formula & symmetry & case & theory & remark & result & expt. \\
\hline
Yb2OS2 & P21/c & (010) surface, 10.0 Å film & r2SCAN & 4f levels left out & EA 3.30 eV & - \\
Ba2PbF6 & Immm & (100) surface, 8.6 Å film & HSE06 & - & γ$_{surf}$ 0.36 J/m² & - \\
Ti$_2$V$_2$SiC$_2$ & No. 12 & - & r2SCAN & - & theoretical energy gap 0.00 eV & - \\
Ti$_2$ZrMoC$_4$ (titanium zirconium molybdenum carbide) & No. 160 & (11$\bar{2}$0) slab, 6.2 Å film & PBEsol & - & γ$_{surf}$ 3.29 J/m² & - \\
IrSnTe$_4$ (iridium tin telluride) & No. 12 & - & LDA & - & density of states within about 0.2 eV of the Fermi energy 0.411 states/eV per atom & - \\
FrPbCO$_3$F & No. 187 & (11$\bar{2}$0) slab, 13.5 Å film & r2SCAN & doubtful: the cells may differ in a second way, such as a distortion that only some of them made, so their differences needn't come from the stated change & γ$_{surf}$ 0.22 J/m² & - \\
Pt & Fm-3m & (311) surface, 9.5 Å film & r2SCAN & - & theoretical energy gap 0.00 eV & bulk Pt (Fm-3m): band gap 0 eV (a metal, no gap) \\
Zr$_4$InC$_2$S & No. 187 & - & LDA & - & density of states within about 0.4 eV of the Fermi energy 0.279 states/eV per atom & - \\
orthorhombic silver indium selenide & - & (100) slab, 14.6 Å film & HSE06 & - & mean nearest-neighbour distance 2.572 Å; film thickness (nucleus to nucleus) 13.11 Å; smallest interatomic separation 2.507 Å & - \\
intermetallic Ca$_3$Cu$_8$Ga$_3$ & No. 2 & neutral gallium on the copper site (next to 3 Ca, 3 Cu and 4 Ga), 28-atom cell, from the pure elements & PBEsol & - & ΔE$_f$ -0.22 eV & - \\
SnGe$_4$O$_9$ & No. 5 & neutral tin on the germanium site (site 1 of 3), 28-atom cell, from the pure elements & HSE06 & doubtful: it includes the strain energy of another functional's geometry & ΔE$_f$ 0.47 eV & - \\
Fe4CoAl2 & R-3m & (0001) surface, 5.8 Å film & HISS & doubtful & work function φ 3.78 eV & - \\